Computed values

Crystal	Space group	Functional	Remark	ΔHf [eV per atom]
CaTiAs₂O₈	P-3, #147	optB86b-vdW	-	-2.13
ScPt₂Au	P4/mmm, #123	WC	-	-0.95
Li₂TlGaSe₄	I-42m, #121	DFT-HSE06	-	-0.88
Pb₂FeTaO₆ (lead iron tantalate)	P4/mmm, #123	DFT-PBEsol	not the ground state; doubtful	-1.84